1. nitrogen on the oxygen site with added hydrogen near the interface of a-HfO₂ on a-InGa₃Zn₂O₈, 0.6 Å into the a-InGa₃Zn₂O₈ from interface 1: HSE06 (remark: one site in one model; includes a wider rearrangement of the stack; the passivant doesn't stay bonded at the defect; not checked against measurements) binding energy Eb referenced to an isolated H atom, positive for a bound state, with the defect charge unchanged at +4 3.90 eV, binding energy Eb referenced to an isolated H atom, positive for a bound state, with the defect charge unchanged at +3 3.08 eV, binding energy Eb referenced to an isolated H atom, positive for a bound state, with the defect charge unchanged at +2 3.00 eV, binding energy Eb referenced to an isolated H atom, positive for a bound state, with the defect charge unchanged at +1 2.81 eV
2. homogeneous gas-phase protolytic reaction between RhClF₂ and HF producing RhF₃ and HCl: collision-limit rate theory on PW6B95-D3(BJ)//ωB97X-D3(BJ) (remark: the same calculation in ωB97M-V missed its lab check on rates; no saddle was found, and the real rate may be far lower) log10 of the upper-bound bimolecular rate constant in cm³/(molecule·s) at 100 °C (high-pressure limit) -21.5, log10 of the upper-bound bimolecular rate constant in cm³/(molecule·s) at 200 °C (high-pressure limit) -18.8, log10 of the upper-bound bimolecular rate constant in cm³/(molecule·s) at 300 °C (high-pressure limit) -17.1, log10 of the upper-bound bimolecular rate constant in cm³/(molecule·s) at 400 °C (high-pressure limit) -15.9
3. the reaction CHCCHCH2CHC* → CCHCH2CHC* + CH* on Pt(111): rev-vdW-DF2 (remark: not checked against measurements) ΔE of reaction with adsorbates at infinite separation -0.79 eV
4. a-GaZnO (Ga:Zn = 1:1), O atom (bonded to 3 Zn at 1.88 to 1.94 Å), defect-free, melt-quenched sample 8: r2SCAN (remark: such values missed their lab check; a learned potential made the glass) ¹⁷O quadrupolar coupling constant C_Q 5.70 MHz, electric-field-gradient (EFG) asymmetry η 0.31
5. reaction intermediate of SnCl₂ + AlH(CH₃)₂ → SnHCl + Al(CH₃)₂Cl (ligand exchange, gas phase), spin multiplicity 1, containing both the breaking and the forming bonds: r²SCAN-D4//ωB97X-D3(BJ) (remark: not checked against measurements) enthalpy minus the summed enthalpies of the isolated reactants, all at 298 K -145.9 kJ mol⁻¹
6. monoclinic zirconium dioxide, substitutional N impurity at the O site, O site with 3 Zr ligands, mean bond length 2.09 Å, net spin moment 1 μB when the charge is +4 and 0 μB when it is +3, metastable geometry at charge +3: HSE06 (remark: it has rearranged away from the named sites; one charge is never the lowest (negative U); such values missed their lab check) spectral width of the emission at T = 0 K (e⁻ capture, initial q = +4) 0.52 eV
7. Re₁ on H-passivated diamond(111) (one H per top C atom): r²SCAN+rVV10 (remark: this method missed its lab check on barriers; it may desorb before it hops; the adatom is metastable, as it's lower once it enters or rearranges the surface; it may sink or react before it hops; it has partly or wholly broken a bond of the surface; assumes that the spin changes freely along the path) Ed (hopping, easiest direction) 1.014 eV
8. the aqueous cleavage of the Ge-O bond of Ge(OGeH3)(OH)2-OGeH3 (a cluster model of GeO2) by H2O2 (keeping its O-O bond), 3 further explicit waters, etchant at 1 mol/L, associative path: LC-ωPBE-D3(BJ)/SMD//B3LYP-D4 (remark: this method missed its lab check) free energy of TS1 (Ge–O formation with H transfer) relative to the isolated reactants at 25 °C 61.4 kJ mol⁻¹, ΔG of the first intermediate (adduct) vs. separated reactants at 25 °C 55.8 kJ mol⁻¹, Gibbs energy ΔG of transition state 2 (transfer of hydrogen) relative to the infinitely separated reactants at 25 °C 60.4 kJ mol⁻¹, relative Gibbs energy of TS3 (Ge-O scission, 25 °C, separated reactants = 0) 54.1 kJ mol⁻¹
9. HCHO* → HCO* + H* on acac-precovered Ir(111) (3.1 acac/nm²), 1.61 nm² cell, acac: acetylacetonate: rev-vdW-DF2 (remark: this method missed its lab check on clean surfaces' barriers; the layer has a lower arrangement that the search missed; the layer rearranges into a higher form than its reference, and a lower one may exist; the search may have missed a lower arrangement of the layer; the saddle is mainly another motion than the bond's breaking; the clean surface's cell may differ in width; the clean surface's value is doubtful) coverage-induced shift of the transition-state energy from its clean-surface value, both relative to the gas phase 0.19 eV
10. a-InZnO (In:Zn = 1:2), Zn atom (bonded to 4 O; 2.89 Å from the defect) at interstitial H (charge -1; as a hydroxyl; nearest metals Zn at 2.5 Å, Zn at 2.6 Å, Zn at 2.7 Å, Zn at 2.8 Å and Zn at 2.9 Å): r2SCAN (remark: such values missed their lab check; a learned potential made the glass; it may ionize in a larger cell; metals trap two of the electrons, and in HSE06 such forms are almost never as stable as charge +1; includes a lasting rearrangement of the glass) electric quadrupole interaction constant C_Q(⁶⁷Zn) 23.0 MHz, electric-field-gradient (EFG) asymmetry η 0.57
11. cubic ruthenium monosilicide (RuSi) (No. 221), (110)[001] shear at a constant hydrostatic pressure of 8 GPa, other stress components relaxed, stress and strain relative to the hydrostatic state: r2SCAN (remark: past the first instability in r2SCAN) relative volume change at 35% shear strain 6.9 %
12. bare ZnS(110) of the F4̄3m zinc-blende polymorph, etch step CCl4(g) → CCl3 (near the surface, with no covalent bond to it) + Cl (on 1 Zn), where the CCl3 is held as a cation (CCl4 breaking its C-Cl bond), 1.22 nm² supercell: RPBE//r²SCAN+rVV10 (remark: not checked against measurements; the saddle may be that of another motion) intrinsic activation energy (relative to the adsorbed reactant) 0.95 eV, transition-state energy relative to the separated reactants 1.35 eV, energy barrier for the back reaction 0.04 eV, overall barrier (largest rise from any state to a later one) 1.35 eV
13. α-quartz silicon dioxide (No. 154), substitutional Zr impurity at the Si site next to a substitutional Hf impurity at the Si site, charge +1, spin 1/2, about C1 symmetry, nucleus: O with 1 Si at 1.62 Å and 1 Zr at 1.90 Å, 2.52 Å from the atom with the most spin: PBEsol on HSE06 geometries ¹⁷O Fermi contact term -3.56 MHz, ¹⁷O anisotropic HFCC A_aniso (A∥ = A_iso + 2A_aniso) -11.0 MHz, eQV_zz/h at the ¹⁷O nucleus -2.28 MHz, integrated spin magnetization in the atom's Voronoi volume 0.067 electrons
14. MoCl5 adsorbed on bare GaAs(110), coverage 0.74 per nm², intact: HSE06-D3//r²SCAN+rVV10 (remark: the same calculation in r2SCAN+rVV10 missed its lab check; partly dissociated, with a bond stretched by over 18%) E_ads (negative for stable adsorption) -2.73 eV
15. interstitial H near the interface of amorphous Al2O3 on SnO(001), 0.0 Å into the SnO from interface 1, bonded to 1 O at charge +1, bonded to 1 Sn at charge -1, Fermi level at the VBM of SnO, against H2 molecules: HISS (remark: one site in one model; not checked against measurements) ΔHf (q = -1) 1.18 eV
16. decomposition of Si₃H₈* to SiH₃SiH₂* + SiH₃* on t-MoSi₂(112) with Si termination and a precoverage of 6.5 Br/nm², supercell area of 1.24 nm²: RPBE//rev-vdW-DF2 (remark: the layer has a lower arrangement that the search missed; the barrier may be too high, as the path starts above the reactants' lowest state; the surface itself rearranges; the layer rearranges into a higher form than its reference, and a lower one may exist) ETS − E(gas-phase reactant) 3.31 eV, coverage-induced shift of the transition-state energy from its clean-surface value, both relative to the gas phase 2.28 eV
17. clean W(110), ordered monolayer of the carboxylic acid C8H8O2 (R-COOH → RCOO* + ½ H2, R = benzyl), 4.72 × 10¹⁴ molecules/cm², 2 per cell: rev-vdW-DF2 (remark: not checked against measurements) work function Φ of the uncoated substrate 5.07 eV
18. a 6-atom Mn cluster on monolayer WS2, lowest form found, unreacted with the surface: rev-vdW-DF2 (remark: the same calculation in r2SCAN+rVV10 missed its lab check) energy gain per atom on clustering of isolated adatoms (positive if clustering is favourable) 1.26 eV
19. second intermediate species in Si–N bond rupture via H₃PO₄ attack on SiF₃-NHSi(NH₂)₃ (a molecular model of silicon nitride) in water, 3 further explicit waters, etchant at 1 mol/L, associative path; at this point: adduct: ωB97M-V/SMD//B3LYP-D4 Wiberg bond index of the Si–N bond to the leaving group 0.43, central Si atomic charge (IAO) 2.02 e, partial charge on the leaving nitrogen from intrinsic atomic orbital analysis -0.97 e, Wiberg bond order (WBO) of the new silicon–oxygen bond 0.67
20. (110) surface of molybdenum, initially bare, with 10.7 chlorine atoms added per square nanometer, recoil ejection of Cl from the surface, individual trajectory of chlorine recoiling perpendicularly outward from the very top of the slab, initial kinetic energy 3.488 eV, 1 Cl–Mo bond to the surface, 0 K, 0.84 nm² cell: r²SCAN molecular dynamics sphere-integrated magnetic moment on the Cl after 13.78 fs 0.00 μB, sphere-integrated magnetic moment on the Cl after 25.92 fs 0.00 μB, sphere-integrated magnetic moment on the Cl after 43 fs 0.00 μB, sphere-integrated magnetic moment on the Cl after 63.5 fs 0.00 μB, sphere-integrated magnetic moment on the Cl after 83.49 fs 0.00 μB, sphere-integrated magnetic moment on the Cl after 110.01 fs 0.37 μB
21. bare monoclinic WO3(001), reaction WF6 → WF5* + F* (dissociative adsorption), 1.08 nm² cell: transition-state theory on rev-vdW-DF2//r²SCAN+rVV10 (remark: r2SCAN+rVV10 missed its lab check on barriers) log10[k(300 °C)/s⁻¹], starting from the adsorbed state 6.1, log10[k(400 °C)/s⁻¹], starting from the adsorbed state 6.9
22. PtSSe-on-SnS₂ bilayer, with the PtSSe layer ordered Se-Pt-S upward, going from AbC AcB to AbC BaC stacking by sliding, stacking sequence read from the bottom up, capital letters denote anions, lattice-matched by strain: rev-vdW-DF2 (remark: not checked against measurements) unit cell length a 3.651 Å, change in the potential step ΔV = V(vacuum above) − V(vacuum below) -215.3 mV, switchable 2D polarization (half the absolute change in out-of-plane dipole moment per unit area) 0.953 pC/m
23. the reaction SiH3N(CH3)2* → SiH2N(CH3)2* + H* on Si-terminated Mo3Si(110) precovered with 8.9 Si per nm², 1.35 nm² cell: harmonic transition-state theory on optB88-vdW//rev-vdW-DF2 (remark: the same calculation in rev-vdW-DF2 missed its lab check on clean surfaces' barriers; may be too fast, as any rise to the separated fragments isn't counted) log10 of the forward rate coefficient in s⁻¹ at 200 °C 7.3, log10 of the forward rate coefficient in s⁻¹ at 300 °C 8.1, log10 of the forward rate coefficient in s⁻¹ at 400 °C 8.7, base-10 logarithm of the reactive sticking coefficient at 300 °C -2.7
24. tetragonal Ru₂Al₃ (No. 139), substitutional Sb impurity at the Al site, most stable of the symmetry-inequivalent sites: r2SCAN (remark: not checked against measurements) dissolution energy of Sb with elemental bulk Sb and Al as reference states 1.29 eV